carbon [Fd-3m], Nb substitutional, defect density 1e20 cm-3, -1 charge state, 2 unpaired spins, electron-phonon scattering not included by r2SCAN + T-matrix and Boltzmann transport (remark: this method missed its lab check on dopants that give free carriers; leaves out scattering by the defect's spin or reorientation) => LTC at 300 K with the defect modelled solely by its mass difference ΔM 558 W/(m·K), LTC at 300 K with the defect modelled solely by changes in interatomic force constants 645 W/(m·K)
In(CH3)3 + SiH2Cl2 → In(CH3)2Cl + SiH2ClCH3 TS (ligand exchange, gas phase), S = 0 pathway by ωB97X-D3(BJ) => breaking In–C bond length 2.50 Å, MBO of the breaking In–C bond 0.32, breaking Si–Cl bond length 2.24 Å, MBO of the breaking Si–Cl bond 0.75, r_In–Cl (forming bond) 2.53 Å, Mayer bond order of the forming In-Cl bond 0.45
a-InZnO (In:Zn = 1:2), O atom (neighbours Zn at 1.90 Å (which has 4 O), In at 2.06 Å (5 O), In at 2.10 Å (5 O); H at 2.24 Å; 2.24 Å from the defect) at interstitial H (charge 0; as H on metal; nearest metals Zn at 2.2 Å, In at 2.5 Å, In at 2.6 Å, In at 2.9 Å and Zn at 3.0 Å) by HSE06 on r2SCAN geometries (remark: a learned potential made the glass; the structure isn't a minimum in HSE06; this form is never the stable one in HSE06) => atomic s spin population ρ_s in the PAW sphere 0.007 electrons, l = 1 projected spin population in the atom's PAW augmentation sphere 0.068 electrons
metal-insulator-metal structure with W(110) electrodes and an amorphous Al2O3 dielectric, model's only Al atom bonded to three O and one W in the amorphous Al2O3 in a stack by PBEsol on r2SCAN geometries (remark: atoms' shifts narrowly missed their lab check; one small model of the interface; the stack has a lower, rebuilt form; the shift's zero is unsure by a few tenths of an eV; the frozen core made Al's shifts 12% off in test molecules) => initial-state Al 2p binding-energy shift (relative to the mean line 3 to 5.5 Å from the metal in the amorphous Al2O3) -0.47 eV
dissociation of gaseous Hf(NH2)3 into Hf(NH2)2 and NH2 by PBE0-D3(BJ)//ωB97X-D3(BJ) (remark: not checked against measurements; the spin-orbit correction may lower a closed shell slightly too much) => BDE(0 K) 4.39 eV
loss of one H atom from adsorbed CH3CHCH3 to the N/Ti-terminated TiN(100) surface, leaving CH3CCH3* and H* by harmonic transition-state theory on rev-vdW-DF2 (remark: this method missed its lab check on barriers) => log10 of the rate constant of the forward reaction in s⁻¹ at 200 °C -4.0, log10 of the rate constant of the forward reaction in s⁻¹ at 300 °C -1.0, log10 of the rate constant of the forward reaction in s⁻¹ at 400 °C 1.2, log10 of the backward rate constant in site⁻¹ s⁻¹ at 300 °C and unit coverages 11.3
clean (110) facet of W, methoxo(methyl)bis(methylcyclopentadienyl)hafnium adsorbed on a full inhibitor layer of acetic acid (bound by AcOH → C2H3O2* + ½ H2; 7.4 per nm²), supercell area 1.48 nm², p_gas = 10 Pa by transition-state theory on optB88-vdW//r2SCAN+rVV10 (remark: not checked against measurements; its electronic state is in doubt; with estimated vibrations) => common logarithm of the fraction of sites occupied by the intact molecule at equilibrium at 250 °C, disregarding reactions -8.0
monoclinic ZrO2 [P21/c], interstitial H next to interstitial O, charge +1, at a 3-fold site of O, C1 symmetry, local vibrational mode: the 2nd highest of 3, shared by the defect's O and H by RPBE at r2SCAN's lattice (remark: its lab check passed, but had no case like this) => vibrational frequency in the harmonic approximation 867 cm-1
amorphous InGaZnO4 of low density (5.53 g/cm³), O atom (bonded to 1 In and 2 Ga; 3.63 Å from the defect) at an O vacancy holding two H (charge +2; as one H on metal and a hydroxyl; the missing O was bonded to 2 In and 2 Zn; nearest metals In at 1.9 Å, In at 2.1 Å, Zn at 2.4 Å, Zn at 3.1 Å and Ga at 3.6 Å) by r²SCAN (remark: such values missed their lab check; a learned potential made the glass) => electric quadrupole coupling constant C_Q of the O-17 nucleus 5.73 MHz, EFG asymmetry parameter η 0.20
gaseous Te(NH2)(NEtMe), name: amido(ethylmethylamido)tellurium by r2SCAN-D4//ωB97X-D3(BJ) (remark: not checked against measurements) => vertical ionisation energy (VIE) 7.80 eV, adiabatic EA 0.59 eV, vertical detachment energy of the anion 1.57 eV
splitting of a free PtF3 molecule into neutral PtF2 and F fragments by B2GP-PLYP-D3(BJ)//ωB97X-D3(BJ) (remark: not checked against measurements) => BDE(0 K) 2.19 eV
single gallium solute atom on a substitutional site 4.4 Å below the (111) surface of iridium by r2SCAN+rVV10 on rescaled rev-vdW-DF2 geometries (remark: the same calculation in rev-vdW-DF2 missed its lab check on pure metals) => ΔE_sub (Ga from GaH3(g) − 3/2 H2(g), Ir to Ir(s)) -1.84 eV
gaseous Sn(SiH3)3, name: tris(silyl)tin by ωB97M-V without VV10//ωB97X-D3(BJ) => permanent dipole moment 0.14 D
aqueous etch step in which water breaks the Ge-O bond of GeF3-OSiH3 (cluster model for SiGe oxide), pure water, 3 explicit water molecules added, via the associative pathway by ωB97M-V/SMD//B3LYP-D4 (remark: this method missed its lab check) => Gibbs energy change ΔG for forming the prereaction complex from the separated reactants at 25 °C 24.3 kJ/mol, ΔG(INT1, adduct) at 25 °C relative to separated reactants -32.0 kJ/mol, ΔG of TS2 vs. separated reactants (Ge–O formation, 25 °C) -22.9 kJ/mol, relative Gibbs energy of the adduct INT2 (25 °C, separated reactants as zero) -52.4 kJ/mol, Gibbs free energy of TS3 (2 H transfers) relative to the separated reactants at 25 °C -24.3 kJ/mol, Gibbs free energy of the third intermediate (adduct) relative to the separated reactants at 25 °C -34.8 kJ/mol
ferroelectric orthorhombic hafnium oxide, O vacancy paired with Si substituting for Hf, ground-state structure at each charge state q by r²SCAN (remark: not checked against measurements) => minimum principal component of the elastic dipole tensor for q = 0 (positive = expansive) -5.5 eV, middle principal value of the elastic dipole tensor P_ij at q = 0 (positive = expands the crystal) 2.9 eV, largest principal value of the elastic dipole tensor in charge state 0 (positive for lattice expansion) 4.6 eV
AlCl3 adsorbed on amorphous SiO2 with 4.1 F per nm², coverage 0.69 per nm², intact by RPBE-D3//r2SCAN+rVV10 (remark: not checked against measurements; one small patch, and a learned potential made the glass; counts from the monomer, though the vapour can be largely dimers; the surface is metastable, as it has a lower form) => ΔE_ads (negative means binding) -0.64 eV
clean Si(001)-2×1 with one As atom at the nearest top-layer site of the same type, not bonded to the site, reaction SiH3CH3(g) → SiH2CH3* + H* (dissociative adsorption) at the two atoms of one dimer (bare Si and bare Si), in-plane supercell area 2.36 nm² by r2SCAN+rVV10 => Si-Si bond length of the newly formed bond in the product 2.34 Å, H-Si internuclear distance across the new bond in the optimized product structure 1.49 Å
an isolated pair of neutral Ru and Ba atoms, lowest electronic state found, head-on collision, by centre-of-mass energy by scalar-relativistic r2SCAN (remark: not checked against measurements) => minimum interatomic separation R_min in a collision at 1 eV 1.814 Å, minimum interatomic separation R_min in a collision at 3 eV 1.747 Å, minimum interatomic separation R_min in a collision at 10 eV 1.619 Å, minimum interatomic separation R_min in a collision at 30 eV 1.440 Å, minimum interatomic separation R_min in a collision at 100 eV 1.203 Å, minimum interatomic separation R_min in a collision at 300 eV 0.973 Å
silicon, Au substitutional paired with an Al substitutional, net spin moment: 1 μB for charge -1, 0 μB for charge -2 by HSE (remark: such values missed their lab check) => emission FWHM at 0 K for hole capture in charge state -2 0.10 eV
clean Ag(111) single-crystal surface, ordered monolayer of the phosphonic acid C18H39O3P (R-PO(OH)2 → RPO3H* + ½ H2, R = octadecyl), 3.97 molecules/nm², 2 per cell by rev-vdW-DF2 (remark: this kind of calculation missed its lab check) => z_max(molecules) − z_max(uncoated surface), excluding H atoms 18.7 Å
ditungsten carbide [P-31m], Al substituting for C, most favorable crystallographically distinct site, rich conditions limited only by the pure elements or spontaneous vacancies, no other intermetallics or compounds included by optB86b-vdW on r2SCAN geometries (remark: not checked against measurements) => Al impurity formation energy in the W-rich limit, referenced to bulk Al 4.32 eV, Al impurity formation energy in the C-rich limit, referenced to bulk Al 4.48 eV
BCl* + H* -> HCl* + B* step on the Ru(0001) slab by optB88-vdW//rev-vdW-DF2 (remark: the same calculation in rev-vdW-DF2 missed its lab check; only an estimate, as no saddle converged) => transition-state energy relative to the separately adsorbed reactants 2.03 eV
a-GaZnO (Ga:Zn = 1:2), O atom (bonded to 1 Ga and 3 Zn; 2.79 Å from the defect) at interstitial H (charge -1; as H on metal; nearest metals Zn at 1.6 Å, Zn at 1.8 Å, Ga at 2.8 Å, Ga at 2.9 Å and Ga at 3.1 Å) by HSE06 on r2SCAN geometries (remark: such values missed their lab check; a learned potential made the glass; usually not the lowest form at this charge) => electric quadrupole coupling constant C_Q of the O-17 nucleus 2.30 MHz
zinc-blende GaSb [F-43m], Sn on Sb's site by DD-RSH-CAM => distance between Sn and its nearest neighbor Ga in the 0 charge state 2.59 Å, Sn dopant offset from the lattice site at q = 0 0.00 Å